{"formula": "3C-SiC", "case": "erbium incorporated on the carbon sublattice", "xc": "DD-RSH-CAM", "remark": "this charge state isn't settled", "nearest-neighbor Er-C distance (charge state +1) [Å]": 2.44, "erbium displacement from the lattice site in the +1 charge state [Å]": 0.91, "nearest-neighbor Er-C distance (charge state 0) [Å]": 2.44, "erbium displacement from the lattice site in the 0 charge state [Å]": 0.90}